NbAg (P-6m2); DFT-PBEsol; density of states within about 0.2 eV of the Fermi level 0.801 states/eV per atom; mean Fermi velocity 5.521 10⁵ m/s
Ta3Ni2Al4 (C222); rev-vdW-DF2; density of states within about 0.2 eV of the Fermi level 0.807 states/eV per atom